First-principles data

NbTiTe₄ (space group P2/c, no. 13) was studied in r2SCAN+D4, where its modulus of elasticity in shear equals 19 GPa and its Young's modulus equals 47 GPa.
Within r2SCAN meta-GGA, Nb₆Mg₃O₁₁ (space group P-3m1, no. 164) is found to have a compression modulus of 197 GPa.
Zr₆AlN₈ (space group Fm-3m, no. 225) was studied in r2SCAN meta-GGA, where its net spin moment equals 0.00 μB/atom.
NaCaTi3NbV2Co6Sb8 (space group Pm) was studied in r2SCAN meta-GGA, where its compression modulus equals 87 GPa.
Within r2SCAN meta-GGA, Be₂GeO₄ (space group Pnnm, no. 58) is found to have a modulus of elasticity in shear of 143 GPa and a Young's modulus of 353 GPa.
Within r2SCAN+U, W₃TaMg₃Cs₃O₁₆ (space group R3c, no. 161) is found to have a net spin moment of 0.00 μB/atom.
Within r2SCAN's bands fitted to HSE06's (with spin-orbit coupling), InTl₃TeSe₃ (space group Cm, no. 8) (temperature: 600, bands: hse06, carriers: electrons, doping: 19) is found to have a band gap used in the calculation (HSE06 with spin-orbit coupling) of 0.58 eV.
Within r2SCAN meta-GGA, MoMgO₄ (space group P-1, no. 2) is found to have a mass density of 3.12 g/cc and a crystal binding energy relative to isolated atoms of 5.59 eV/atom.
Within Meep, on r2SCAN+U with the gap of HSE06, V₃Nb₆O₁₁ (space group P-3m1, no. 164) is found to have a wire-grid polarisation extinction ratio for 365 nm light of 28.2 dB and an optical transmission through the wire-grid polarizer (WGP) at 365 nm of 66 %.
Within HSE06 hybrid DFT, PdGe₂O₆ (space group Pbcn, no. 60) is found to have a volume of 9.5 A^3/atom.
Within r2SCAN meta-GGA, calcite-type GaBO3 (space group R-3c) is found to have a net spin moment of 0.00 μB/atom.
Within r2SCAN+rVV10, a (012)-oriented surface of ReB₂S₄ (space group P-1, no. 2) is found to have a surface energy γ of 0.44 J/m².
Within DFT (PBEsol), GaInCa₂ (space group Fm-3m, no. 225) is found to have a mass density of 4.30 g/cc, an energy relative to competing phases of 31 meV per atom and a N(EF) of 0.45 per eV per atom.
Pb₂Te₇O₁₆ (space group C2, no. 5) was studied in HSE06 hybrid DFT, where its ΔHf equals -0.94 eV/atom.
Within r2SCAN meta-GGA, HfBi (space group P213) is found to have a mass density of 13.48 g/cc, an energy relative to competing phases of 23 meV per atom, a crystal binding energy relative to isolated atoms of 4.55 eV/atom and a N(EF) of 0.42 per eV per atom.
Within r2SCAN+U, NiZnGe₂O₆ (space group R3, no. 146) is found to have a modulus of elasticity in shear of 87 GPa and a Young's modulus of 229 GPa.
Al2(CN2)3 (space group R-3c) was studied in DD-r2SCANH, where its theoretical band gap equals 5.47 eV.
Within r2SCAN meta-GGA, InGa2AlBi2Sb2 (space group Pmm2) is found to have a net spin moment of 0.00 μB/atom.
LaB₃O₆ (space group Pca2₁, no. 29) was studied in r2SCAN meta-GGA, where its net spin moment equals 0.00 μB/atom.
NbTe₃ (space group P2₁/m, no. 11) was studied in vdW-DF3-opt2, where its mass density equals 7.32 g/cc, its energy relative to competing phases equals 60 meV per atom and its N(EF) equals 0.42 per eV per atom.
Within HSE06 hybrid DFT, Mg₂TeS (space group Pna2₁, no. 33) is found to have a theoretical band gap of 3.66 eV.
AgRe₂B₃ (space group P-3m1, no. 164) (no spin) was studied in r2SCAN+rVV10, where its volume equals 10.9 A^3/atom.
Within r2SCAN+U, Nd2CuSbO7 (space group Imma) (temperature: 300) is found to have a Γ_4ph/Γ_total of heat-carrying phonons at 300 K (r2SCAN+U, BTE) of 18.0 % and a phonon mean free path at 50% cumulative lattice thermal conductivity at 300 K (BTE, r2SCAN+U) of 29.4 nm.
Within r2SCAN+U, W₂Zn₃Pb₃O₁₂ (space group Ia-3d, no. 230) is found to have a modulus of elasticity in shear of 50 GPa and a Young's modulus of 133 GPa.
When NH4H2PO4 (I-42d) is measured, the optical gap is 6.8 eV (approximate one-photon absorption edge). Within HSE06 hybrid DFT, orthorhombic NH₄H₂PO₄ is found to have a theoretical minimum direct band gap of 7.27 eV.
Tl₃AuZrHfLu₂ (space group P4mm, no. 99) was studied in r2SCAN meta-GGA, where its net spin moment equals 0.00 μB/atom.
Within r2SCAN meta-GGA, CdNi₂Lu (space group Fm-3m, no. 225) is found to have a ΔHf of -0.22 eV/atom.
CuK₃O₂ (space group P4₁2₁2, no. 92) (temperature: 300) was studied in r2SCAN+U, where its r²SCAN+U Boltzmann transport lattice thermal conductivity κ_lat along [001] at 300 K equals 0.72 W/mK.
Within HSE06 with spin-orbit coupling where it matters, at 300 K, MoWN₄ (space group P-6m2, no. 187) is found to have a valence-band DOS effective mass md* from HSE06 of 0.40 m₀.
Within r2SCAN, quasi-harmonic to first order, HgCaO₂ (space group R-3m, no. 166) is found to have a r²SCAN orientation-averaged coefficient of linear thermal expansion at 300 K of 9.0 10⁻⁶/K, a mean αL (r²SCAN, 300–1000 K) of 10.3 10⁻⁶/K, a Grüneisen γ (300 K, r²SCAN) of 0.90 and a constant-volume thermal pressure coefficient at 300 K from the r2SCAN functional of 1.80 MPa/K.
MnCdMg₁₄O₁₆ (space group P4/mmm, no. 123) was studied in r2SCAN+U, where its largest atomic magnetic moment equals 4.17 μ_B, its magnetization equals 0.00 T and its FM stabilisation energy against the most favourable competing order equals -25 meV per magnetic atom.
Within r2SCAN meta-GGA, ScYTe₂Se₂ (space group C2/c, no. 15) is found to have a volume of 28.0 A^3/atom.